First-principles data

Compound	Space group	Case	Method	Remark	Result
H/Si(100)-(2×1) at one H per dimer atom	-	Hf(NO3)4 adsorbed, 1.18 nm² periodic slab model	ωB97M-V//r2SCAN+rVV10	not checked against measurements; a lower, reacted state exists	molecular ΔE_ads (negative for binding) -0.61 eV
TiN(001)/a-HfO2/TiN(001) MIM structure	-	mean line of the regular O atoms 3 to 5.5 Å from the metal in the amorphous HfO2 in a stack	PBEsol ΔSCF on r2SCAN geometries	one small model of the interface; the stack has a lower, rebuilt form; the oxide's binding energies are probably too high	O 1s core-electron binding energy (CEBE) from the Fermi level, with one-line calibration to experiment 531.34 eV
solution-phase Si–Cl scission by HF (halogen-etched silicon model cluster SiH(SiH3)2–Cl, water as solvent)	-	3 extra explicit H2O, [etchant] = 1 M, associative pathway	ωB97M-V/C-PCM//B3LYP-D4	this method missed its lab check	G_rel of the reactant complex (RC) at 25 °C, with the infinitely separated reactants set to zero 28.3 kJ mol⁻¹; Gibbs free energy of the first transition state (Si-F bond formation and 2 H transfers) relative to the separated reactants at 25 °C 36.8 kJ mol⁻¹; relative Gibbs energy of the intermediate adduct (25 °C, separated reactants taken as zero) 12.4 kJ mol⁻¹; G_rel of the product complex (25 °C, reference: infinitely separated reactants) 2.6 kJ mol⁻¹
the gas-phase reaction [ZnH(SH)]2 → 2 ZnH(SH)	-	-	r2SCAN-D4//PBE0-D3(BJ)	not checked against measurements	enthalpy of dissociation at 298 K 91.7 kJ mol⁻¹
gaseous SnBr	-	name: tin monobromide	ωB97X-D3(BJ)	-	Hirshfeld atomic charge of Sn 0.23 e; Hirshfeld atomic charge of Br -0.23 e; Hirshfeld spin population on the Sn atom 0.92; Hirshfeld spin population on the Br atom 0.08
gaseous TiOI	-	name: iodooxotitanium	CCSD(T)//ωB97X-D3(BJ)	not checked against measurements; not a one-electron transition, so may not be a spectrum's first strong band; probably a little low, as the bonds to iodine come out too short	electron affinity (vertical) 1.45 eV
H-terminated Ge(110) except at the reaction site	-	reaction GeH3CH3(g) → GeH2CH3* + H* (dissociative adsorption) at two bonded surface atoms (bare Ge and bare Ge), 1.36 nm² simulation cell	transition-state theory on HSE06-D3(BJ)//r2SCAN+rVV10 with a ωB97M-V cluster correction	r2SCAN+rVV10 missed its lab check on barriers	log10 of the reaction rate per free site in s⁻¹ from the gas at 1 Torr and 300 °C -2.0; log10 of the reaction rate per free site in s⁻¹ from the gas at 1 Torr and 400 °C -1.4; log10 of the reaction rate per free site in s⁻¹ from the gas at 1 Torr and 500 °C -1.0; log10(k/s⁻¹) from the adsorbed state at 300 °C 4.5; log10(k/s⁻¹) from the adsorbed state at 400 °C 5.7; log10(k/s⁻¹) from the adsorbed state at 500 °C 6.5
the gas-phase reaction CoH(PF3)4 → CoH(PF3)3 + PF3	-	-	PBE0-D3(BJ)	the same calculation in ωB97M-V missed its lab check	molar reaction enthalpy at 298 K 197.2 kJ mol⁻¹; ΔS_reaction (T = 298 K, P = 1 bar) 205 J/(mol K)
V_O with NH added, near the amorphous HfO2/amorphous In2O3 interface	-	within non-crystalline HfO2, 0.0 Å from interface no. 1	DFT-HSE06	one site in one model; the passivant doesn't stay bonded at the defect; its depth differs with its charge; this method missed its lab check	isotropic HFCC (14N) of the atom with the largest spin population, charge state +4 17.3 MHz
amorphous In-Ga-Zn oxide (In:Ga:Zn = 5:1:6)	-	Zn atom (neighbours O at 2.02, 2.06, 2.06, 2.11 and 2.12 Å; nearest metal Zn at 2.81 Å), defect-free, quenched sample 3	r2SCAN ΔSCF	not checked against measurements; a learned potential made the glass	core-electron binding energy shift ΔCEBE of Zn 2p from the Zn mean in the defect-free film -0.14 eV
W(110) with a (2×1) array of threefold-coordinated O adatoms at a coverage of 0.5 ML	-	reaction HfCp(NMe2)3 → C11H22HfN3* + H* (by C-H scission, on the surface's metal atoms; HfCp(NMe2)3 = (cyclopentadienyl)tris(dimethylamido)hafnium), 1.13 nm² periodic slab model	r2SCAN+rVV10	not checked against measurements	reaction energy from the separated reactants to the adsorbed products -2.17 eV
rutile stannic oxide	P4_2/mnm	Gd dopant on a Sn site (Gd_Sn)	DFT-HSE06	a lower state may be missing; not checked against measurements	zero-phonon line for electron capture in charge state 0 2.34 eV; d_FC (electron capture, initial charge state 0) 1.23 eV; mean energy of the phonons coupled to electron capture by a center of charge 0 47 meV; Huang–Rhys factor (lower bound) for electron capture in the 0 charge state 26.4; classical nonradiative multiphonon (NMP) barrier for electron capture in charge state 0 0.25 eV; luminescence peak if a centre of charge 0 captures an electron radiatively 1.11 eV
gas-phase EI fragmentation pathway SiHBrI + e⁻ → SiHI + Br⁺ + 2e⁻	-	-	CCSD(T)//ωB97X-D3(BJ)	not checked against measurements	E_th (thermochemical, 0 K) 14.23 eV
aqueous-phase scission of the silicon–oxygen bond in Si(OH)2F-OSiH3 (a molecular model for SiO2) by NH3	-	3 additional explicit waters, etchant concentration 1 mol/L, associative mechanism, alternative to the lowest-energy path located	r2SCAN-D4/SMD//B3LYP-D4	this method missed its lab check	activation free energy at 25 °C (largest rise from the reactants or any earlier minimum) 96.7 kJ mol⁻¹
cobalt metal	Fm-3m	free-standing 0.56 nm diameter [111] nanowire, 14-atom repeat unit	RPBE on rescaled PBEsol geometries	this method missed its lab check on elements' work functions	work function Φ 3.85 eV
one Ne atom interacting with a free-standing 1H-WS2 monolayer containing one V_S on its top face	-	translocation transition state	r2SCAN+rVV10	-	ω_max of the guest (harmonic, fixed sheet) 498 cm⁻¹; 2nd highest harmonic wavenumber of the guest with the sheet frozen 473 cm⁻¹; real wavenumber along the path with the sheet held still 161 cm-1
SiH2Cl adsorbate on a C54-type TiSi2(111) slab with Si termination and 3.7 preadsorbed N(CH3)2 per nm²	-	periodic surface cell of 1.36 square nanometres	rev-vdW-DF2	the layer rearranges into a higher form than its reference, and a lower one may exist	shortest Si_ads–Si_surf distance 2.36 Å; adsorbate Si–H bond length 1.50 Å; adsorbate Si–Cl bond length 2.12 Å
tungsten silicide	I4/mmm	F on Si's site at the stacking fault on (110), R = 1/4[1-11]	DFT-r2SCAN	not checked against measurements; a lower structure may be missing	E_seg at the site nearest the fault plane, negative for binding -0.291 eV
Rh(111) with a terrace Cl density of 1.0 per nm²	-	etch step *RhCl + *Cl → RhCl2(g) (the Rh is an adatom, and takes Cl from the terrace), in-plane supercell area: 0.99 nm2	r2SCAN+rVV10	not checked against measurements; a higher saddle may lie on the way; r2SCAN+rVV10's magnetism here may be an artefact; the open-shell product is less sure	highest overall barrier between any state and a later state, with the desorption step counted 4.56 eV
Ru(0001), with a quarter layer of O in hcp hollows (2×2)	-	etch step HF(g) → F (on 1 Ru) + H (on 1 O) (HF splitting its H-F bond, starting over Ru and O), in-plane supercell area: 1.01 nm2	r2SCAN+rVV10	not checked against measurements	E_ads before reaction (negative = bound) -0.55 eV; E(product) − E(separated reactants) -0.45 eV
aluminium nitride	P6_3mc	cleavage through a sheet of Y on Al sites in the (10-10) plane, wurtzite phase, Y areal density 1.62 nm⁻² (1 per 4 in-plane primitive cells), neutral supercell, cleavage plane between atomic layers separated by 1.79 Å, mixed Al/N termination on each side, Y on the relaxed cleavage surface	DFT-r2SCAN	may depend on the slab's thickness; may be a surface state	ionization energy from the highest occupied level of the Y-containing surface 4.40 eV
clean (100) surface of TiN	-	reaction [CH3O]* + HfCl4 → Cl* + [CH3O]HfCl3 at a full inhibitor layer of trimethoxy(propyl)silane (bound by Si(nPr)(OMe)3 → SiC5H13O2* + CH3O*; 1.7 per nm²), cell footprint 1.78 nm², gas pressure set to 10 Pa	transition-state theory on optB88-vdW//r2SCAN+rVV10	not checked against measurements; from a constrained structure, not a true saddle; in the adsorbed product the ligand only bridges to the surface; its electronic state is in doubt; the top may be a constrained point on the way into the layer; with estimated vibrations	log10 of net reaction events per site per second at 150 °C, disregarding competing reactions 3.4; log10 of net reaction events per site per second at 250 °C, disregarding competing reactions 2.6; log10 of net reaction events per site per second at 350 °C, disregarding competing reactions 2.0
bare Cu(111) surface	-	reaction [C4H9O3P]H* + Hf(MeCp)2Me(OMe) → [C4H9O3P]Hf(MeCp)2(OMe)* + CH4 (Hf(MeCp)2Me(OMe) = methoxo(methyl)bis(methylcyclopentadienyl)hafnium) at a full inhibitor layer of butylphosphonic acid (bound by BuPO3H2 → PC4H10O3* + ½ H2; 5.4 per nm²), less one molecule per cell,, cell footprint 1.48 nm², gas pressure set to 10 Pa	transition-state theory on optB88-vdW//r2SCAN+rVV10	not checked against measurements; the reference layer relaxed to a lower form; with estimated vibrations	log10 of net reaction events per site per second at 150 °C, disregarding competing reactions -21.4; log10 of net reaction events per site per second at 250 °C, disregarding competing reactions -18.0; log10 of net reaction events per site per second at 350 °C, disregarding competing reactions -15.6
baddeleyite-type hafnium dioxide	-	Gd dopant on a Hf site (Gd_Hf)	r2SCAN with HSE06 band edges + a polaron self-interaction correction	a charge may not be stable; the host's gap may be too narrow; the carriers probably lie mostly on the host's atoms; this method missed its lab check; 4f levels left out	(0/−1) acceptor level above the valence band 0.73 eV; (0/−1) acceptor level below the conduction band 4.95 eV